Computed values

| compound | space group | system | method | remark | result |
|---|---|---|---|---|---|
| initially unpassivated rhodium (111) surface with bromine adsorbed to an areal density of 12.1 atoms/nm² | - | removal of one surface atom as RhBr3(g), 0.75 nm² surface cell | rev-vdW-DF2//r2SCAN+rVV10 | not checked against measurements; a rebuilt layer, which a real surface needn't reach; an upper bound; r2SCAN+rVV10's magnetism here may be an artefact | lowest-energy removal cost among the sites examined, any ligands taken off the surface 2.58 eV |
| Ir | Fm-3m | solute Co on the (111) surface, unreconstructed, with the B step (close-packed, with a triangular microfacet), on the vicinal (332) surface with terraces 12.5 Å wide, one Co per 8.1 Å of step, relative to Co in place of a top-layer Ir atom in the terrace's middle | RPBE on rescaled PBEsol geometries | not checked against measurements | site energy for substitution of a step-edge Ir atom -0.29 eV; relative energy of the solute on a first-layer Ir lattice site at the base of the step 0.15 eV; site energy as a step-attached adatom (extra Ir atom referenced to the bulk) 0.11 eV; site energy as a terrace adatom (extra Ir atom referenced to the bulk) 0.66 eV |
| lanthanum- and chlorine-doped TiO2 of the α-PbO2 type (1 La in place of titanium and 1 Cl in place of oxygen in 16 formula units) | - | relaxed to zero stress, lowest-energy configuration sampled, SG P1 | r2SCAN+rVV10 | not checked against measurements; the α-PbO2-type cell is partly reconstructed; the α-PbO2-type cell's phonons weren't tested | min(a, b, c) 4.688 Å; length of the intermediate cell axis 5.028 Å; maximum lattice parameter 5.521 Å; volume per f.u. 32.49 Å³; greatest distance of any atom from its ideal site 0.98 Å |
| 2H-WSe2 (P63/mmc) with P on 2.08% of the Se sites (6.7×10²⁰ cm⁻³) | - | bulk layered crystal, periodic array of neutral dopants, at the undoped r2SCAN+rVV10 lattice, no spin-orbit coupling | r2SCAN on r2SCAN+rVV10 geometries | the same calculation in HSE06 missed its lab check | calculated energy gap change of the dopant-free host with an equal number of holes in a homogeneous neutralizing background 0.008 eV |
| amorphous phase of In-Ga-Zn-O with 1:4:1 cation stoichiometry | - | Ga atom (bonded to 5 O; 3.45 Å from the defect) at an O vacancy holding two H (charge 0; as two H on metals; the missing O was bonded to 1 In, 1 Ga and 1 Zn; nearest metals Ga at 1.7 Å, Zn at 2.1 Å, In at 2.3 Å, Ga at 3.3 Å and Ga at 3.7 Å) | HSE06 on r2SCAN geometries | such values missed their lab check; a learned potential made the glass | ⁷¹Ga C_Q 8.6 MHz |
| the product complex of the gas-phase abstraction InF3 + GeH3 → InF2 + GeH3F | - | doublet | PBE0-D3(BJ)//ωB97X-D3(BJ) | not checked against measurements | ΔH_298 with respect to the isolated reactants -162.9 kJ/mol |
| a-In-Ga-O (cation ratio In:Ga = 2:1) | - | 48 In atoms, defect-free quenched configuration #3 | r2SCAN | such values missed their lab check, which had only other elements; a learned potential made the glass | avg. ¹¹⁵In QCC magnitude (C_Q, all sites) 190 MHz; ¹¹⁵In QCC C_Q (mean magnitude over the 17 atoms with an oxygen coordination number of 5) 226 MHz; ¹¹⁵In QCC C_Q (mean magnitude over the 30 atoms with an oxygen coordination number of 6) 171 MHz |
| the gas-phase protolysis TaH2(CH3)Cl2 + H2 → TaH3Cl2 + CH4 | - | - | ωB97X-D3(BJ) | - | r(Ta–H) for the bond formed in the first product 1.73 Å; Mayer bond index for the Ta-H bond formed in the first product 0.95; Hirshfeld partial charge on the Ta atom of the first product 0.52 e; interatomic distance R(H-C) of the newly created bond in the second product 1.10 Å; Mayer's bond order for the new hydrogen-carbon bond in the second-listed product 1.00 |
| reaction Mo((CH3)3CN)2* → Mo(CH3C(CH2)(CH3)N)((CH3)3CN)* + H* on Si-terminated Mo5Si3(110) | - | - | optB88-vdW//rev-vdW-DF2 | this method puts whole depositions too far uphill | reaction energy E_rxn, non-interacting separate adsorbates -0.54 eV |
| GeTe (germanium telluride) | R3m, rhombohedral | polar rhombohedral structure, in biaxial tension in (10-10), equal strains in the plane, free along its normal | r2SCAN | past the first instability in r2SCAN | perpendicular strain ε⊥ at an in-plane biaxial strain of 6% -3.5 %; perpendicular strain ε⊥ at an in-plane biaxial strain of 8% -4.8 %; perpendicular strain ε⊥ at an in-plane biaxial strain of 10% -6.1 %; perpendicular strain ε⊥ at an in-plane biaxial strain of 12% -7.5 %; perpendicular strain ε⊥ at an in-plane biaxial strain of 14% -9.0 %; perpendicular strain ε⊥ at an in-plane biaxial strain of 16% -10.4 % |
| amorphous In-Ga-Zn oxide (In:Ga:Zn = 5:1:3) | - | O atom (bonded to 1 In and 2 Ga; 2.82 Å from the defect) at interstitial H (charge -1; as H on metal; nearest metals Zn at 1.7 Å, In at 1.9 Å, Zn at 2.5 Å, Ga at 2.9 Å and In at 3.2 Å) | HSE06 on r2SCAN geometries | such values missed their lab check; a learned potential made the glass; usually not the lowest form at this charge | ¹⁷O NMR quadrupolar coupling parameter C_Q 5.85 MHz |
| single Si atom adsorbed on Au(111) | - | - | r2SCAN+rVV10 | - | nearest-neighbour distance to Au at the preferred adsorption site 2.38 Å; zad − z_top(clean) at the lowest-energy site 1.62 Å; Bader charge at the lowest-energy site 1.00 e; size of the adatom's Hirshfeld spin moment at its lowest-energy binding site 0.00 Bohr magnetons; hcp versus fcc hollow energy difference, hcp minus fcc 0.113 eV |